AlB3N3As (space group Pm)
functional: HSE06 hybrid DFT
density of states within about 0.4 eV of the Fermi level: 0.122 states/eV per atom

Mn4FeNi5 (space group C2/m), neutral V_Ni (site 3 of 3), 30 atoms per supercell
functional: DFT (PBEsol)
density of states within about 0.4 eV of the Fermi level: 0.935 states/eV per atom
spin polarisation near the Fermi level: -54.22 %
net spin moment of the cell: 61.67 μB
largest spin moment on one atom: 3.481 μB

MgLa2Sn9 (space group P4/mmm), As_Sn (site 3 of 4), 1 in every 18 substituted
functional: r²SCAN+D3(BJ)
density of states within about 0.4 eV of the Fermi level: 0.488 states/eV per atom

VFeIrPt (space group Pmmm), Ru_Fe, 1 in every 8 substituted
functional: r2SCAN meta-GGA
remark: doubtful
density of states within about 0.4 eV of the Fermi level: 0.585 states/eV per atom
spin polarisation near the Fermi level: -52.32 %
net spin moment of the cell: 13.18 μB
largest spin moment on one atom: 3.166 μB

Mg3La3AuIn2 (space group P31m)
functional: HSE06 hybrid DFT
density of states within about 0.4 eV of the Fermi level: 0.689 states/eV per atom

NiBi2O6 (space group Pnnm), neutral Bi_i, 36 atoms per supercell
functional: DFT (PBEsol)
density of states within about 0.4 eV of the Fermi level: 0.287 states/eV per atom

MgAgCuIn (space group F-43m), Ga_In, 1 in every 8 substituted
functional: DFT (PBEsol)
density of states within about 0.4 eV of the Fermi level: 0.229 states/eV per atom

PuO2 (space group Fm-3m), neutral Li interstitial, 24-atom cell
functional: v2-sregTM
remark: doubtful
density of states within about 0.4 eV of the Fermi level: 0.690 states/eV per atom
spin polarisation near the Fermi level: 100 %

NbW3Mo2 (space group P4/mmm), neutral Mo vacancy, 24-atom cell
functional: DFT (PBEsol)
density of states within about 0.4 eV of the Fermi level: 0.591 states/eV per atom

orthorhombic TiNiSi (space group Pnma), neutral Ni_Si, 24 atoms per supercell
functional: HSE06 hybrid DFT
density of states within about 0.4 eV of the Fermi level: 0.399 states/eV per atom

Nb2GaC MAX phase (space group P63/mmc), Bi_Nb, 1 in every 16 substituted
functional: r²SCAN+SOC
density of states within about 0.4 eV of the Fermi level: 0.411 states/eV per atom

Ca2GaBi4 (space group I4/mmm), neutral V_Bi, 28 atoms per supercell
functional: r2SCAN meta-GGA
density of states within about 0.4 eV of the Fermi level: 0.375 states/eV per atom

CaMg4Ag2 (space group P42/mnm), neutral V_Ca, 28 atoms per supercell
functional: r2SCAN meta-GGA
density of states within about 0.4 eV of the Fermi level: 0.384 states/eV per atom

zeta phase FeZn13, Ga_Zn (site 1 of 5), 7.69% Ga-doped
functional: DFT (PBEsol)
density of states within about 0.4 eV of the Fermi level: 0.264 states/eV per atom

Ta4V2C3 (space group P3m1), neutral O_i, 36 atoms per supercell
functional: DFT-LDA
density of states within about 0.4 eV of the Fermi level: 0.469 states/eV per atom

Ti4In2C (space group I41/amd)
functional: HSE06 hybrid DFT
density of states within about 0.4 eV of the Fermi level: 0.556 states/eV per atom